Simulation summary

crystal, symmetry, case, theory, result
Al2MnNi3, "P4/mmm, tetragonal", "Pd_Ni center (next to 8 Al), 1 in every 12 substituted", SevenNet-0 (machine-learned potential), ΔE_sub -0.43 eV
GeN8Si5, "I-4, tetragonal", "neutral V_N center (next to 3 Si), supercell size: 28 atoms, reference: pure elements", SevenNet-0 (machine-learned potential), ΔEf 5.04 eV